DFT results

arsenic-vacancy–fluorine complex near the interface of Al<sub>2</sub>O<sub>3</sub>-capped cation-terminated In<sub>0.5</sub>Ga<sub>0.5</sub>As(001), 2.0 Å below interface 1 on the In<sub>0.5</sub>Ga<sub>0.5</sub>As side, top Al<sub>2</sub>O<sub>3</sub>/cation-terminated In<sub>0.5</sub>Ga<sub>0.5</sub>As(001) interface
functional: HSE06
remark: one site in one model; this method missed its lab check
transition level above valence band of In0.5Ga0.5As (+2/0): 0.19 eV

Ga vacancy near the pseudomorphic In<sub>0.5</sub>Ga<sub>0.5</sub>As/InP(001) interface, 8.1 Å deep in In<sub>0.5</sub>Ga<sub>0.5</sub>As, measured from interface 1, 4-fold coordinated by As
functional: HSE06
remark: one site in one model; one charge is only metastable; the defect moves or rebonds away from this site; not converged with the cell's size; this method missed its lab check
transition level above valence band of In0.5Ga0.5As (+1/-3): 0.56 eV
transition level below conduction band of In0.5Ga0.5As (+1/-3): -0.05 eV
transition level above valence band of InP (+1/-3): 1.03 eV
transition level below conduction band of InP (+1/-3): 0.29 eV